Computed values

HfNbSiGeO8 (I-4m2) by DFT (LDA) => lattice parameter a 6.553 Å, lattice constant c 6.030 Å
MoSiC2 (P6_3mc) by DFT-PBEsol => lattice parameter a 3.091 Å, lattice constant c 11.12 Å
Ge7Si (P3m1), Al substituting for Ge (site 5 of 7), 1 in 28 by DFT-PBE => lattice parameter a 4.038 Å, lattice constant c 13.29 Å, average distance from the dopant site to its 4 nearest neighbors 2.476 Å, volume change per atom -0.004 %
ordered Hf0.5Ti0.5SeTe (Pm), arsenic on the tellurium site (next to 1 Hf and 2 Ti), site fraction 1/8 by r2SCAN+D3(BJ) => lattice parameter a 6.432 Å, unit-cell parameter b 3.734 Å, lattice constant c 6.449 Å, average distance from the dopant site to its 3 nearest neighbors 2.570 Å, volume change per atom -1.583 %
RuPtAl2 (Fm-3m), gallium on the aluminum site, dopant: Ga, 6.25% by DFT (r2SCAN) => lattice parameter a 6.011 Å, average distance from the dopant site to its 8 nearest neighbors 2.610 Å, volume change per atom 0.211 %
BaYbPBr (R3m) by DFT-PBE => lattice parameter a 4.445 Å, lattice constant c 22.55 Å, volumetric mass density 5.441 g/cc, nearest-neighbor distance averaged over all atoms 3.038 Å, minimum distance between any two atoms 2.899 Å
ThPd2Si2 (I4/mmm) by DFT (r2SCAN) => lattice parameter a 4.219 Å, lattice constant c 10.02 Å, volumetric mass density 9.328 g/cc, nearest-neighbor distance averaged over all atoms 2.585 Å, minimum distance between any two atoms 2.368 Å
YAuO2 (P6_3/mmc), fluorine on the oxygen site, -1.5% biaxial strain in the (0001) plane, 1/16 doping by DFT-PBE => lattice parameter a 3.528 Å, lattice constant c 12.37 Å, average distance from the dopant site to its 4 nearest neighbors 2.330 Å, volume change per atom 1.052 %
TiNb5C3N3 (Cm) by DFT-PBE => lattice parameter a 13.65 Å, unit-cell parameter b 3.132 Å, lattice constant c 6.292 Å, lattice angle β of the conventional cell 103.3 deg
ordered InP0.75As0.25 (R3m), aluminum on the indium site (site 4 of 4), site fraction 1/16 by DFT (r2SCAN) => lattice parameter a 4.191 Å, lattice constant c 41.07 Å, average distance from the dopant site to its 4 nearest neighbors 2.422 Å, volume change per atom -1.444 %
Au2AgSn (P-6m2) by DFT (LDA) => lattice parameter a 4.151 Å, lattice constant c 5.467 Å, volumetric mass density 12.63 g/cc, nearest-neighbor distance averaged over all atoms 2.727 Å, minimum distance between any two atoms 2.696 Å
ordered Al0.2Sc0.8N (I4/m), sulfur on the nitrogen site (next to 2 Al and 4 Sc), site fraction 1/15 by DFT-PBEsol => lattice parameter a 7.039 Å, lattice constant c 4.448 Å, average distance from the dopant site to its 6 nearest neighbors 2.401 Å, volume change per atom 3.497 %